Calculated properties

Within GGA-PBE, YInGa2N4 (space group Cm) is found to have an electron band mass of 0.10 m_0.

A sheet of TaWSe4 was studied in GGA-PBE, where its formation energy per atom equals -0.68 eV per atom.

Al2O3 (space group C2/m) (on the lattice of Ga2O3) was studied in HSE06@PBE, where its theoretical energy gap equals 5.48 eV. Measurements on unstrained Al2O3 (θ, C2/m) find a band gap of 7.4 eV.

Within LDA, Ag1 N4 Sc2 Si1 (space group #187) (remark: doubtful: it includes the strain energy of another functional's geometry) is found to have a formation energy per atom of -1.05 eV per atom.

Within TPSS, a 2D form of CPH$_6$F is found to have an electron band mass of 0.92 m_0.

Within GGA-PBE, Pt$_2$Ni$_2$SiGe$_3$ (space group Pm) (+2% biaxial strain parallel to (001)) is found to have a N(E) within ~0.2 eV of E$_F$ of 0.318 states/eV per atom.

Within r²SCAN, KBiHf$_2$Se$_6$ (space group P4/mmm) is found to have a crystallographic density D$_x$ of 6.427 g/cc, an average nearest-neighbour interatomic distance of 2.771 Å, a cell parameter a of 5.248 Å, a c-axis lattice parameter of 10.12 Å and an average distance from the Se site to its 2 nearest neighbors of 2.614 Å.

Within HSE06@PBE, In$_4$Ga$_2$P$_3$As$_3$ (space group Cm) (uniaxial strain ε = -0.75% along [001]) is found to have a theoretical energy gap of 0.96 eV.